Computed values

Compound	Space group	System	Theory	Result
La₂Pd₂PNO₂	P4mm, no. 99	-	PBEsol+DMFT	maximum long-time d-shell magnetic moment in the paramagnetic phase 0.000 μB; largest instantaneous d-shell magnetic moment 0.861 μB; QP mass enhancement 1.023
Zn2AlBiO6	R3	-3% biaxial strain in the (11-20) plane	PET-OMat-S (machine-learned potential)	cell volume per atom 10.9 A^3/atom
SnPb₃	P4̄m2, no. 115	-	r2SCAN	ρ_calc 7.624 g cm⁻³; mean nearest-neighbor separation 2.956 angstrom; mean interatomic distance between tin and its 4 nearest neighbouring atoms 2.943 angstrom; mean interatomic distance between lead and its 4 nearest neighbouring atoms 2.979 angstrom
SrMg2Sn2	I4/mmm	-	LAK	computed band gap E_g 0.00 eV